| Formula | Symmetry | System | Theory | Remark | Result |
|---|---|---|---|---|---|
| wurtzite GaN | P63mc | Al on Ga's site next to Li on Ga's site, net spin 2 μB at charge 0 and 1 μB at charge -1 | HISS | such values missed their lab check | relaxation energy in charge state 0, from the equilibrium geometry of charge state -1 0.76 eV; electron–phonon coupling strength (Huang–Rhys factor) in charge state 0, from the geometry of charge state -1 18; energy of the effective phonon mode at charge 0, 1D configuration coordinate for the 0/-1 transition 37 meV; relaxation energy in charge state -1, from the equilibrium geometry of charge state 0 0.88 eV; electron–phonon coupling strength (Huang–Rhys factor) in charge state -1, from the geometry of charge state 0 18; energy of the effective phonon mode at charge -1, 1D configuration coordinate for the 0/-1 transition 44 meV |
| vacant Ge site near the boundary between HfO2 and a Ge(001) substrate | - | on the Ge side, 7.5 Å from interface 1 (HfO2 on the top (001) face of Ge), site with 4 Ge nearest neighbors | r2SCAN | one site in one model; a nearby site is lower; a lower state of another sort isn't counted; not converged with the cell's size; the same calculation in HSE06 missed its lab check | 0/-1 trap level above the germanium valence band edge 0.00 eV |
| silicon | - | Na–Au complex (Na_i–Au_Si), charge +1, spin 1/2, about Cs symmetry, nucleus: Si with 3 Si at 2.28 to 2.47 Å, 1 Au at 2.49 Å and 1 Na at 2.57 Å, 3.84 Å from the atom with the most spin | DD-PBE0 on HSE06 geometries | the ground state is unsure; rough, as it's sensitive to the k-mesh; the isotropic part lacks core polarization | A_iso(²⁹Si) 14.4 MHz; ²⁹Si anisotropic hyperfine parameter b (with A∥ = a + 2b) 2.01 MHz |
| short-circuited TaN(111)/Hf0.5Zr0.5O2(001)/TaN(111) capacitor with a polar Pca2_1 film and Ta-terminated electrodes | - | 8 cation planes thick, ordered alloy, rock-salt TaN strained to fit the film, abrupt single-domain model, polarization counted from cubic fluorite, with 1/2 O removed and 1/2 N added for each outermost cation at its top interface, polarized away from the top interface | PBEsol on r2SCAN+rVV10 geometries | not checked against measurements; an electrode reconstructed; an electrode reconstructed in the reference capacitor; includes any change in the interface's reconstruction | energy change from the stoichiometric interface (relative to O2 and N2 at 0 K, uncorrected) 0.78 eV per O replaced |
| diffusion of the pair of substitutional S and a vacancy on Cu sites along the coincidence interface of Al-terminated θ-CuAl2(001) with TiN(001) | - | 1:4 supercell match, relative rotation 0°, with the strain (0.3% and 0.3%) applied to TiN | r2SCAN | this method missed its lab check; an idealized interface; the defect's lowest form includes an antisite, and might come apart | energy change on moving the defect from bulk CuAl2 to the boundary (negative if energetically favourable) -0.24 eV |
| ordinary C–C bond carrying an added H atom near the interface of SiO2 on the polar surfaces of 4H-SiC (model 4) | - | distance from interface 1 1.1 Å, within 4H-SiC, (0001) Si-face in contact with SiO2 | HISS | one site in one model; the passivant doesn't stay bonded at the defect; not checked against measurements | energy released on capture of an isolated hydrogen atom from vacuum (EF − EV = 0 in 4H-SiC) 3.42 eV |
| aqueous conversion of [Hg(CH2N5)(OH)(H2O)] (T-shaped, singlet, ligand bound by 1 ring N) to [Hg(CH2N5)(OH)] (linear, singlet, ligand bound by 1 ring N) | - | balanced by liquid water; ligand, in any protonation state: 5-aminotetrazolate | LC-ωPBE-D3(BJ)/SMD//B3LYP-D4 with no outer waters | not checked against measurements | ΔG° at 25 °C -8.3 kJ/mol |
| Rh(Me-amd)(CO)2 adsorbed on Rh(111) precovered with 10.2 Si per nm² | - | 1.57 nm² cell, Me-amd: N,N'-dimethylacetamidinate | RPBE//rev-vdW-DF2 | the same calculation in rev-vdW-DF2 missed its lab check on clean surfaces; the surface itself rearranges; a ligand is bound by another atom than usual; it binds differently on the clean surface | change in adsorption energy relative to the clean surface (positive = weaker binding) -0.80 eV |
| H2 adsorbed on Si-terminated NiSi2(111) precovered with 9.5 Cl per nm² | - | slab cell with a surface area of 1.15 nm² | RPBE//rev-vdW-DF2 | the same calculation in rev-vdW-DF2 missed its lab check on clean surfaces; the surface itself rearranges | ΔE_ads (negative for stable adsorption) 0.01 eV; change in adsorption energy relative to the clean surface (positive = weaker binding) -0.01 eV |
| cubic yttrium oxide | Ia-3, #206 | Ge–Al complex (Ge_Y–Al_Y), charge state +1, C1 symmetry | PBEsol at r2SCAN's lattice | - | mean separation of the defect's aluminum atom from 2 neighbouring oxygen atoms 1.867 angstrom |
| amorphous In-Ga-Zn-O (In:Ga:Zn = 2:1:2) | - | Ga atom (bonded to 4 O; 3.54 Å from the defect) at interstitial H (charge -1; as H on metal; nearest metals In at 1.8 Å, In at 2.2 Å, Ga at 2.7 Å, Zn at 2.8 Å and Ga at 2.9 Å) | r2SCAN | not checked against measurements; a learned potential made the glass; usually not the lowest form at this charge; without the cell's charged background, about 0.2 eV higher per unit of positive charge; with the core hole its sign may differ | initial-state chemical shift of the Ga 1s binding energy from its mean in the defect-free film -0.51 eV; change in the atom's initial-state Ga 1s binding energy on introducing the defect -0.31 eV |
| aqueous-phase scission of the indium–nitrogen bond in InCl2(H2O)-NH2 (a molecular model for InN) by HF | - | microsolvated by 3 extra waters, 1 mol/L etchant, metal binds the entering ligand first | ωB97M-V/C-PCM//B3LYP-D4 | this method missed its lab check; includes the metal's uptake of water; the metal may hold too few waters | G(product complex) − G(separated reactants) at 25 °C -32.6 kJ/mol |
| an antiparallel bilayer of CdI2-type ZnBr2 on SnSe2 in AbC BaC stacking | - | sites lettered from the bottom, anions in capitals, strained to a common lattice | r2SCAN+rVV10 | not checked against measurements | VBM with respect to the top-side vacuum level (at 0.24 of the way from Γ to M) -6.156 eV; proportion of the valence-band-edge state localised in layer 1 from the bottom 100 %; proportion of the valence-band-edge state localised in layer 2 from the bottom 0.00 %; vacuum-aligned CBM at M (top-side vacuum reference) -5.112 eV; projected weight of the lowest-energy conduction band state on layer 1 from the bottom 99 %; projected weight of the lowest-energy conduction band state on layer 2 from the bottom 1 % |
| hydroxylated m-ZrO2(-111) surface at a bridging OH coverage of 4.5 nm⁻² | - | band of the O-H stretch of OH bonded to Hf and two Zr (one mode per cell) at the reacting site after the step O-HfCl3* + H2O → O-HfCl2(OH)* + HCl (earlier: HfCl4 binds at O-H and loses Cl as HCl), 1.3 nm² per periodic cell | PBEsol | not checked against measurements; the product may have lower forms; rough, from few k-points | IR band intensity per simulation cell (sum over both field directions parallel to the surface) 10 km/mol |
| α-beryllium oxide | - | interstitial Pt (Pt_i) | r2SCAN with HSE06 band edges | a further charge may be stable; a lower state may be missing | most positive stable charge state 4 e; lowest stable net charge -4 e |
| Ga-Zn-O in the amorphous phase (Ga:Zn at. ratio 5:1) | - | O atom (bonded to 2 Ga and 1 Zn; 2.69 Å from the defect) at an O vacancy (charge 0; the missing O was bonded to 3 Ga; nearest metals Ga at 1.5 Å, Ga at 1.7 Å, Ga at 2.4 Å, Ga at 3.1 Å and Ga at 3.4 Å) | LAK on r2SCAN geometries | such values missed their lab check; a learned potential made the glass | C_Q(¹⁷O) 4.78 MHz |